harmonic transition-state theory on RPBE//rev-vdW-DF2 predicts that the reaction Al(CH3)3* → Al(CH3)2* + CH3* on Al/Ni-terminated NiAl(110) precovered with 0.6 iPr-amd per nm² (1.64 nm² cell, iPr-amd: N,N'-diisopropylacetamidinate) (remark: may be too fast, as any rise to the separated fragments isn't counted) has a log10 of the forward rate constant in s⁻¹ at 200 °C of 9.4, a log10 of the forward rate constant in s⁻¹ at 300 °C of 10.0, a log10 of the forward rate constant in s⁻¹ at 400 °C of 10.4 and a log₁₀ of the reaction probability per gas-surface collision at 300 °C, without blocking by the layer of -9.0.
transition-state theory on r2SCAN+rVV10 gives Mo(CO)6 adsorbed on a full inhibitor layer of trichloro(propyl)silane (bound by Si(nPr)Cl3 + H* → SiC3H7Cl2* + HCl; 2.7 per nm²) on amorphous Al2O3 film surface with an areal OH density of 7.2/nm² (1.11 nm² slab cell, gas phase at 10 Pa) (remark: not checked against measurements; one patch of a glass that a learned potential made; the slab has a lower form; with estimated vibrations) a log10 of the equilibrium fractional coverage by the intact molecule at 250 °C, ignoring reactions of -6.5.
DFT-r2SCAN gives the O_i-C_Si associate in alpha-quartz silicon dioxide (charge +1, C1 symmetry, atom: the defect's O, with 1 O as neighbours) an ω_E (stiffest axis, all other atoms clamped) of 836 cm^-1, an Einstein-oscillator wavenumber ν̃_E for one atom vibrating along its second-stiffest axis in an otherwise rigid lattice of 227 cm^-1 and an Einstein wavenumber along the softest principal axis (all other atoms fixed) of 152 cm^-1.
DFT-r2SCAN predicts that Cu on Be's site in wurtzite BeO [P63mc] has a Bader charge of the Cu atom in charge state +1 of 1.38 e, a Bader charge of the Cu atom in charge state 0 of 1.17 e, a Bader charge of the Cu atom in charge state -1 of 0.66 e and a Bader charge of the Cu atom in charge state -3 of -0.68 e.
HSE06 on r2SCAN geometries predicts that an O atom (bonded to 4 Zn; 3.03 Å from the defect) at an O vacancy (charge 0; the missing O was bonded to 4 Zn; nearest metals Zn at 1.4 Å, Zn at 1.9 Å, Zn at 1.9 Å, Ga at 3.3 Å and Zn at 3.5 Å) in amorphous gallium zinc oxide with an atomic Ga:Zn ratio of 1:5 (remark: such values missed their lab check; a learned potential made the glass) has a ¹⁷O quadrupole coupling C_Q (eQV_zz/h) of -1.68 MHz.
r2SCAN+rVV10//rev-vdW-DF2 gives the reaction Ir(acac)3* → Ir(acac)2* + acac* on Ir(111) precovered with 1.2 acac per nm² (1.61 nm² cell, acac: acetylacetonate) (remark: the same calculation in rev-vdW-DF2 missed its lab check on clean surfaces' barriers; the barrier may be far too high, as the path may not begin at the reactant's lowest pose; the clean surface was searched harder than the layer; DFT didn't follow the whole path; the clean surface's value is doubtful) a transition-state energy relative to that on the clean surface, both referenced to the gas phase of 0.36 eV.
DD-r2SCAN gives the Pt_Si defect in beta-silicon nitride (N↑ − N↓ equivalent to 0 μB at q = 0 and 1 μB at q = -1) (remark: a lower electronic state was found; such barriers missed their lab check, and real ones can be far lower) a classical barrier to hole trapping by the defect in charge state -1, from configuration-coordinate curves of 1.67 eV and a hole capture barrier from Marcus theory (initial charge state -1) of 0.78 eV.
r2SCAN+rVV10//rev-vdW-DF2 gives MoOF on Mo(321) (remark: the same calculation in rev-vdW-DF2 missed its lab check) an E_ads (negative if bound) of -6.52 eV and a formation energy w.r.t. Mo(s) + HF(g) + H2O(g) + H2(g) of -3.13 eV.
r2SCAN on r2SCAN+rVV10 geometries gives a Zr atom (in Cl3Zr; bonded to 3 Cl, and to 2 O of the surface) of the adsorbed product of the step O-H* + ZrCl4 → O-ZrCl3* + HCl on hydroxylated wz-ZnO(0001) (5.6 μ-OH nm⁻²) (areal coverage of 0.92 per square nanometer) (remark: the slab has an unscreened polarization field; the product may have lower forms; less sure, as electrons probably drifted into a level that the hole pulls down) a Bader atomic charge q(Zr) in the core-hole final state, hole charge counted of 2.44 e and an increase in the adsorbate's Bader electron population with the core hole (an overestimate of the charge transfer) of 0.56.
PBEsol (partly with r2SCAN force constants) + T-matrix and Boltzmann transport predicts that the F_N defect in hexagonal gallium(III) nitride (charge state +2, free-carrier scattering neglected, directionally averaged) (remark: the same calculation in r2SCAN missed its lab check on dopants that give free carriers; the defect's scattering is probably a little low) has a phonon thermal conductivity at 300 K and a defect density of 1 × 10¹⁷ cm⁻³ of 224 W/mK, a lattice thermal conductivity at 300 K for a defect concentration of 1 × 10¹⁸ cm⁻³ of 220 W/mK, a lattice thermal conductivity at 300 K for a defect concentration of 1 × 10¹⁹ cm⁻³ of 190 W/mK, a lattice thermal conductivity at 300 K for a defect concentration of 1 × 10²⁰ cm⁻³ of 113 W/mK and a phonon thermal conductivity at 300 K and a defect density of 1 × 10²¹ cm⁻³ of 49.0 W/mK.
a mean-field microkinetic model on rev-vdW-DF2 (worse than guessing on published processes) gives thermal ALD of IrAl on Al/Ir-terminated IrAl(110) from Ir(EtCp)(cod), then AlCl3, then H2 (doses: 10 Pa for 2 s then 100 Pa for 10 s then 100 Pa for 10 s, with 5 s purges, cod: 1,5-cyclooctadiene) (remark: this model missed its lab check; the model has no sink for the precursor's carbon, so any that stays limits growth; no growth of IrAl; that may be false, as this functional puts deposition too far uphill; not yet steady) a net Al gain per ALD cycle at a substrate temperature of 100 °C of 0.00 atoms/nm², a net Ir gain per ALD cycle at a substrate temperature of 100 °C of 0.00 atoms/nm², a net Al gain per ALD cycle at a substrate temperature of 200 °C of 0.026 atoms/nm², a net Ir gain per ALD cycle at a substrate temperature of 200 °C of 0.028 atoms/nm², a net Al gain per ALD cycle at a substrate temperature of 300 °C of 0.0093 atoms/nm² and a net Ir gain per ALD cycle at a substrate temperature of 300 °C of 0.0093 atoms/nm².
ωB97M-V/SMD//B3LYP-D4 gives the first transition state for Si–O bond cleavage in Si(OH)2F-OSiH3 (SiO2 cluster model) by HF in water (no further explicit waters, etchant at 1 mol/L, associative path; at this point: Si-F forms and H transfer) a Si-O WBO (bond to leaving group) of 0.77, an IAO atomic charge at the Si centre of 2.02 e, an IAO partial charge of the leaving oxygen atom of -1.01 e and a bond order (Wiberg) of the nascent Si–F bond of 0.19.
LAK on r2SCAN geometries predicts that a Zn atom (bonded to 4 O; 1.97 Å from the defect) at an O vacancy (charge +2; the missing O was bonded to 2 In and 2 Zn; nearest metals Zn at 2.0 Å, In at 2.4 Å, In at 2.4 Å, Zn at 3.0 Å and Ga at 3.4 Å) in amorphous InGaZnO_x (In/Ga/Zn molar ratio 1/1/2) (remark: such values missed their lab check; a learned potential made the glass; includes a lasting rearrangement of the glass) has a ⁶⁷Zn quadrupole coupling C_Q (eQV_zz/h) of 17.2 MHz.
DFT-r2SCAN predicts that a Ga atom (bonded to 4 O; 3.76 Å from the defect) at interstitial H (charge -1; as H on metal; nearest metals Zn at 1.6 Å, In at 1.8 Å, In at 3.2 Å, In at 3.4 Å and Ga at 3.5 Å) in amorphous In-Ga-Zn oxide (In:Ga:Zn = 2:1:1) (remark: such values missed their lab check; a learned potential made the glass; usually not the lowest form at this charge; includes a lasting rearrangement of the glass) has a gallium-71 quadrupolar coupling C_Q of -7.9 MHz and an EFG asymmetry parameter η of 0.22.
HSE06 on r2SCAN geometries gives an O atom (bonded to 3 In and 1 Ga; 3.46 Å from the defect) at interstitial H (charge +1; as a hydroxyl; nearest metals In at 2.6 Å, In at 2.7 Å, In at 2.8 Å, In at 2.9 Å and In at 3.0 Å) in amorphous In-Ga oxide (In:Ga = 3:1) (remark: such values missed their lab check; a learned potential made the glass; includes a lasting rearrangement of the glass) a ¹⁷O quadrupole coupling C_Q (eQV_zz/h) of 1.78 MHz.
ωB97M-V//ωB97X-D3(BJ) gives gaseous MoCl4(NCMe) (name: (acetonitrile)tetrachloromolybdenum) a Mo(4d) character of the hole left by vertical ionisation of 63 %, a Cl(3p) character of the hole left by vertical ionisation of 33 % and a r.m.s. radius of the orbital that loses an electron on vertical ionisation of 1.7 Å.
r2SCAN+rVV10 predicts that fluorinated bixbyite In2O3(111), with 3.4 bridging F per nm², after adsorbing 1.1 HF per nm² (1.78 nm² cell) (remark: a rebuilt layer, which a real surface needn't reach) has a mean Bader charge per added fluorine atom bonded to 1 In of -0.75 e and a mean bonded F-In interatomic distance, added F attached to 1 In of 2.024 Å.
DFT-r2SCAN gives the O_C-C_Si associate in 4H-silicon carbide [P6_3mc, #186] (polytype 4H, defect charge 0, positions: Si (4-fold C coordination, 1.88-1.89 Å) and C (4-fold Si coordination, 1.88-1.90 Å)) a QTAIM charge of a single C atom 4.3 Å away from the defect centre of -2.76 e.
LAK on r2SCAN geometries gives an O atom (bonded to 1 In and 2 Ga at 1.83 to 2.17 Å) in amorphous InGaZnO_x (In/Ga/Zn molar ratio 2/2/1) (undefected host, quenched structure no. 8) (remark: such values missed their lab check; a learned potential made the glass) a ¹⁷O quadrupole coupling C_Q (eQV_zz/h) of 4.89 MHz.
ωB97M-V//ωB97X-D3(BJ) predicts that the B(AsH3) + Cl⁻ channel of DEA to gaseous BCl(AsH3) (remark: not checked against measurements; the neutral has a lower form) has an E_th (thermochemical, 0 K) of 1.59 eV.
ωB97X-D3(BJ) gives the reactant complex of the gas-phase reaction Hf(CH3O)3Cp + Si(NH2)4 → Hf(NHSi(NH2)3)(CH3O)3 + CpH (singlet; second reactant: a molecular model of an amino group; surface modeled: silicon nitride) a Hf–C separation for the bond that undergoes scission in the reaction of 2.52 Å, a Mayer bond index of the Hf-C bond that the reaction cleaves of 1.56, a H–N separation for the bond that undergoes scission in the reaction of 1.01 Å, a Mayer bond index of the H-N bond that the reaction cleaves of 0.91, a Hf-N internuclear distance for the bond formed in going from reactants to products of 2.43 Å and a MBO(Hf–N) for the bond formed during the reaction of 0.39.
DFT-r2SCAN gives the P_Cu defect in copper [Fm-3m, #225] (remark: not checked against measurements) a relative formation energy of P (most stable site = 0) of 0.00 eV.
dielectric-dependent r2SCAN hybrid on r2SCAN geometries predicts that the perfect 60° dislocation in GaSb [F-43m] (Burgers vector 1/2⟨110⟩, line along ⟨110⟩, glide plane (111), core structure: Ga core: glide set, with a 5/7 ring and a single period; Sb core: glide set, with a 5/7 ring and its core atoms paired along the line, dipole array with cores 21 Å apart) (remark: the same calculation in r2SCAN missed its lab check) has an average excess core energy per unit length of the Ga and Sb cores over the most stable r2SCAN structure of 0.023 eV/Å.
RPBE//rev-vdW-DF2 predicts that the reaction Al(CH3CH(CH2)CH3)2* + Ti(N(CH3)2)2Cl2* → Al(CH3CH(CH2)CH3)2Cl* + Ti(N(CH3)2)2Cl* on Al-terminated γ-TiAl(110) (remark: this method puts whole depositions too far uphill) has a reaction energy at infinite separation of the adsorbed species of -0.07 eV.